{"formula": "the reaction CH3C(CH2)NC(CH3)N* → CH3C(CH)NC(CH3)N* + H* on Al/Ni-terminated NiAl(110)", "xc": "harmonic transition-state theory on rev-vdW-DF2", "remark": "this method missed its lab check on barriers", "log₁₀ of the forward rate constant kf (s⁻¹) at 200 °C": 5.9, "log₁₀ of the forward rate constant kf (s⁻¹) at 300 °C": 6.9, "log₁₀ of the forward rate constant kf (s⁻¹) at 400 °C": 7.7, "log10(k_rev/s⁻¹) at 300 °C, per site at unit coverages": 6.9}
{"formula": "non-crystalline SiO₂ carrying 4.1 OH per nm² of surface", "case": "Cl atom (in Cl2HOSi; bonded to Si; one of 2 alike) of the adsorbed product of the step O-SiCl3* + H2O → O-SiCl2(OH)* + HCl (earlier: SiCl4 binds at O-H and loses Cl as HCl), at a coverage of 0.69/nm²", "xc": "r²SCAN ΔSCF on r²SCAN+rVV10 geometries", "remark": "its lab check passed, but had no case like this; one small patch, and a learned potential made the glass; the surface is metastable, as it has a lower form; the product may have lower forms", "binding energy Eb of the chlorine 2p3/2 level with respect to the vacuum level of the surface without adsorbates (calibrated to one measured line) [eV]": 205.92}
{"formula": "indium arsenide (InAs)", "case": "point defect Taᵢ", "xc": "DD-RSH-CAM", "remark": "a lower state may be missing; spin-orbit coupling matters here, and is left out; less sure for a partly filled d or f shell; this method missed its lab check", "(3+/4+) transition level above the valence band [eV]": 0.43, "(3+/4+) transition level below the conduction band [eV]": 0.10}
{"formula": "clean (111) facet of Cu", "case": "reaction EtOH → C2H5O* + H* (by C-H scission; EtOH = ethanol), 10 Pa gas pressure, 0.88 nm² cell", "xc": "transition-state theory on optB88-vdW//r²SCAN+rVV10", "remark": "r2SCAN+rVV10 missed its lab check on sticking probabilities; with estimated vibrations", "lg(k/s⁻¹) for the reaction starting from the adsorbed state, 250 °C": 0.7}
{"formula": "silicon (Si)", "case": "Al_Si-Au_Si complex, charge -1, spin 1/2, about Cs symmetry, nucleus: Si with 3 Si at 2.34 to 2.37 Å and 1 Al at 2.43 Å, 4.49 Å from the atom with the most spin, mean of 2 alike", "xc": "r²SCAN on HSE06 geometries", "net unpaired spin inside the atomic Voronoi polyhedron [electrons]": 0.027}
{"formula": "the gas-phase ligand exchange WCl6 + AlH3 → WHCl5 + AlH2Cl", "xc": "r²SCAN-D4//ωB97X-D3(BJ)", "remark": "not checked against measurements", "ΔH of reaction at 298 K [kJ mol⁻¹]": -64.1}
{"formula": "rock-salt AlN co-doped with 16.7 at.% Be and 16.7 at.% Hf (cation basis)", "case": "σ = 0, single SQS configuration, Al₃₂Be₈Hf₈N₄₈", "xc": "HSE06 on r²SCAN+rVV10 geometries", "remark": "the same calculation in r2SCAN+rVV10 missed its lab check", "energy referenced to the wurtzite polymorph [meV per formula unit]": 219.9}
{"formula": "amorphous oxide with a metal composition of In:Ga:Zn = 3:1:1", "case": "In atom (neighbours O at 2.03, 2.03, 2.07 and 2.29 Å; nearest metal Ga at 3.23 Å; 2.6 Å from the defect) at an O vacancy (charge +1; the missing O was bonded to 2 In and 1 Ga; nearest metals Ga at 1.9 Å, In at 2.2 Å, In at 2.6 Å, In at 3.5 Å and In at 3.7 Å)", "xc": "HSE06 on r²SCAN geometries", "remark": "not checked against measurements; a learned potential made the glass; it may ionize in a larger cell; this method's Ga and In couplings were 30 to 70% too small in two measured radicals; the isotropic part lacks core polarization; this form is never the stable one in HSE06", "isotropic hyperfine constant A_iso of ¹¹⁵In [MHz]": 226, "smallest-magnitude principal value of the ¹¹⁵In hyperfine tensor [MHz]": 224, "¹¹⁵In HFCC (intermediate-magnitude principal component) [MHz]": 224, "largest-magnitude principal value of the ¹¹⁵In hyperfine tensor [MHz]": 229}
{"formula": "Heusler Au₂ScAl", "xc": "DFT (r2SCAN)", "remark": "not checked against measurements; the lattice has imaginary phonons at 295 K in one or more functionals", "squared Drude plasma energy [eV²]": 39.2}
{"formula": "o-Hf₀.₅Zr₀.₅O₂ (Pca2₁, polar)", "case": "biaxially strained (-2%) (111) film, single Hf₁₆Zr₁₆O₆₄ SQS, coherent polarization reversal through the tetragonal structure", "xc": "r²SCAN+rVV10", "remark": "not checked against measurements", "barrier height for polarization switching [meV per formula unit]": 54.4, "spontaneous polarization Ps (half the switched charge along c) [μC/cm2]": 58.0, "out-of-plane Ps [μC/cm2]": 34.6}
{"formula": "polar orthorhombic (Pca21) HfO2 with La on 12.5% of the cation sites and Nb on 12.5% of the cation sites", "case": "stress-free, one quasi-random Hf24La4Nb4O64 cell, single domain, axis 1 the long one and 3 along the polarization as counted from fluorite", "xc": "DFT (PBEsol)", "remark": "not checked against measurements", "stiffness matrix element C11 [GPa]": 241, "stiffness matrix element C22 [GPa]": 345, "stiffness matrix element C33 [GPa]": 293, "stiffness matrix element C23 [GPa]": 115, "stiffness matrix element C13 [GPa]": 61, "stiffness matrix element C12 [GPa]": 106}
{"formula": "a-Si₃N₄ slab terminated by NH₂ (4.3 nm⁻²) and NH (4.3 nm⁻²)", "case": "tetrakis(tert-butoxo)hafnium adsorbed on a full inhibitor layer of butanal (bound by butanal → C4H8O*; 0.9 per nm²), lateral cell area: 1.16 nm²", "xc": "transition-state theory on ωB97M-V//r²SCAN+rVV10", "remark": "not checked against measurements; crowded by its periodic images; one patch of a glass that a learned potential made; the slab has a lower form; with estimated vibrations", "Arrhenius activation energy of molecular desorption at 250 °C [eV]": 1.52, "lg(k_des/s⁻¹), molecular desorption, T = 150 °C": 2.6, "lg(k_des/s⁻¹), molecular desorption, T = 250 °C": 6.1, "lg(k_des/s⁻¹), molecular desorption, T = 350 °C": 8.5}